Calculated properties

GGA-PBEsol gives N on the O site (N_O) (site 1 of 3) in PbTiO3 (Pmm2) ((100)-oriented, in-plane biaxial strain of +0.75%, 1 of 18 sites doped) a cell parameter a of 3.868 Å, a b lattice parameter of 3.903 Å, a c lattice constant of 4.241 Å, a ⟨d⟩ from the doped site to its 2 NNs of 2.002 Å and an atomic volume change ΔΩ/Ω_0 of 0.508 %.

GGA-PBE gives Sr on the La site (Sr_La) in CsCl-type LaZn (1 out of 16) a cell parameter a of 3.771 Å, a ⟨d⟩ from the doped site to its 8 NNs of 3.314 Å and an atomic volume change ΔΩ/Ω_0 of 0.614 %.

GGA-PBEsol predicts that CsErSe4 (P4/nbm) (remark: not the ground state) has a cell parameter a of 6.134 Å, a c lattice constant of 8.989 Å, a density of 6.050 g/cm^3, a nearest-neighbor distance averaged over all atoms of 2.699 Å and a min. internuclear distance of 2.403 Å.

rev-vdW-DF2 gives Cl on the Te site (Cl_Te) (site 2 of 7) in GeBi2Sb2Te7 (P3m1) (1 out of 21) a cell parameter a of 4.362 Å, a c lattice constant of 23.54 Å, a ⟨d⟩ from the doped site to its 3 NNs of 2.994 Å and an atomic volume change ΔΩ/Ω_0 of 0.023 %.